## fcc lanthanum in Fm-3m
DFT-PBE results
density of states within about 0.2 eV of the Fermi energy: 1.935 states/eV per atom
Fermi-surface average of vF: 3.921 10⁵ m/s
free-carrier plasma energy averaged over all directions: 5.303 eV
bulk resistivity × MFP, directional mean: 7.902 10⁻¹⁶ Ω m²

## monoclinic Co₃Fe₄Mn in Pm, -1.5% uniaxial deformation along [001]
DFT-PBEsol results
density of states within about 0.2 eV of the Fermi energy: 0.948 states/eV per atom
spin polarization around the Fermi energy: 1.73 %
largest local spin magnetic moment μ_spin: 2.519 μB
strain energy: 3.061 meV per atom
uniaxial tensile stress (negative in compression): -5.408 GPa

## rhombohedral Li₂Si in R-3m, -1% uniaxial deformation along [0001]
DFT-PBE results
density of states within about 0.2 eV of the Fermi energy: 0.187 states/eV per atom

## cubic LiPtSi in F-43m, biaxially strained by +3% in the (001) plane
AM05 results
density of states within about 0.2 eV of the Fermi energy: 0.442 states/eV per atom
Fermi-surface average of vF: 8.169 10⁵ m/s
strain energy: 8.953 meV per atom
average of the two in-plane principal stresses (tension taken as positive): 3.150 GPa

## tetragonal SnNbSr₂O₆ in I4/m
DFT-PBEsol results
density of states within about 0.2 eV of the Fermi energy: 0.187 states/eV per atom

## trigonal WNbS₂Se₂ in P3m1, biaxially strained by +3% in the (0001) plane, cell otherwise fixed
GFN1-xTB (tight binding) results
density of states within about 0.2 eV of the Fermi energy: 0.813 states/eV per atom
strain energy: 16.78 meV per atom
average of the two in-plane principal stresses (tension taken as positive): 4.685 GPa

## tetragonal SrBaSi₄ in I-4m2, biaxially strained by +1.5% in the (001) plane
DFT-PBEsol results
density of states within about 0.2 eV of the Fermi energy: 0.308 states/eV per atom
strain energy: 3.433 meV per atom
average of the two in-plane principal stresses (tension taken as positive): 1.550 GPa

## Co3Ir in P4/mmm
DFT-PBEsol results
density of states within about 0.2 eV of the Fermi energy: 1.384 states/eV per atom
Fermi-surface average of vF: 2.922 10⁵ m/s
spin polarization around the Fermi energy: -17.91 %
largest local spin magnetic moment μ_spin: 1.653 μB
free-carrier plasma energy averaged over all directions: 6.203 eV
unscreened plasma energy in the basal plane: 6.541 eV

## rhombohedral In₂Ni₄MnLu in R-3m, biaxially strained by +1.6% in the (0001) plane, cell otherwise fixed
DFT-PBE results
density of states within about 0.2 eV of the Fermi energy: 0.611 states/eV per atom
spin polarization around the Fermi energy: -22.81 %
largest local spin magnetic moment μ_spin: 3.673 μB
strain energy: 6.563 meV per atom
average of the two in-plane principal stresses (tension taken as positive): 4.174 GPa

## tetragonal CuSnO₂ in P4mm
PBE+D3(BJ) results
density of states within about 0.2 eV of the Fermi energy: 0.461 states/eV per atom
Fermi-surface average of vF: 3.224 10⁵ m/s

## Fe2PtNi5 in P4/mmm
DFT-PBEsol results
density of states within about 0.2 eV of the Fermi energy: 0.806 states/eV per atom
spin polarization around the Fermi energy: -60.15 %
largest local spin magnetic moment μ_spin: 2.917 μB

## Ni4SiGe3 in Pm, +1% biaxial strain in the (001) plane
DFT-r2SCAN results
density of states within about 0.2 eV of the Fermi energy: 0.287 states/eV per atom

## tetragonal CoRh₄Fe₅ in P4/m
AM05 results
density of states within about 0.2 eV of the Fermi energy: 0.952 states/eV per atom
spin polarization around the Fermi energy: -75.12 %
largest local spin magnetic moment μ_spin: 3.152 μB

## TaVCSi in R3m, at 10 GPa
DFT-PBEsol results
density of states within about 0.2 eV of the Fermi energy: 0.887 states/eV per atom
Fermi-surface average of vF: 3.488 10⁵ m/s

## orthorhombic NbZrPbSnO₆ in Imm2, +1.5% uniaxial deformation along [100]
optB88-vdW results
density of states within about 0.2 eV of the Fermi energy: 0.258 states/eV per atom

## cubic SnPtCuAg in F-43m
DFT-PBEsol results
density of states within about 0.2 eV of the Fermi energy: 0.326 states/eV per atom
Fermi-surface average of vF: 10.08 10⁵ m/s